Simulation summary

* monoclinic HfO2 in P21/c, N on O's site next to N on O's site, charge -1, spin 1/2, on the O site with 4 Hf at a mean 2.20 Å and the O site with 4 Hf at a mean 2.20 Å, about Ci symmetry, nucleus: Hf with 6 O at 2.06 to 2.27 Å and 1 N at 2.23 Å, 2.23 Å from the atom with the most spin, mean of 2 alike: r2SCAN on HSE06 geometries (remark: this charge is never the stable one; the isotropic part lacks core polarization) ¹⁷⁷Hf Fermi contact hyperfine interaction 17.5 MHz, ¹⁷⁷Hf anisotropic hyperfine parameter b (A∥ = a + 2b) 3.26 MHz